Simulation summary

Compound  Symmetry  System  Theory  Result
L10 MnGa(110) surface  -  5.7 Å slab  GGA-PBE  net moment 1.44 μB per atom
RuNiSi2  P4/mmm  -  PET-OMat-S (machine-learned potential)  lowest optical phonon at the zone centre (negative if imaginary) 108.3 cm⁻¹